DFT results

[GGA-PBE] cubic gallium phosphide, (110)-oriented surface, 3.9 Å thick film: electron affinity = 3.7 eV [experimental value: electron affinity 3.45 eV (single crystal, (110) face, cleaved surface, approximate preliminary value, photoemission)]
[r²SCAN] ordered InP0.2As0.8 (space group Cm, no. 8), neutral Vac_As (site 3 of 4), relative to the pure elements, supercell of 30 atoms (remark: doubtful): formation energy = 2.7 eV
[r²SCAN] B2 AuLu, (110)-oriented surface, 5.0 Å thick film (remark: doubtful: it includes the strain energy of another functional's geometry): surface energy = 1.1 J/m²
[GGA-PBE] O3-TiNaO2 (space group R-3m, no. 166), Hf_Ti, 25% Hf doping: lattice constant a = 3.046 Å, lattice constant c = 16.72 Å, mean distance from the doped site to its 6 nearest neighbours = 2.123 Å, change in volume per atom = 3.980 %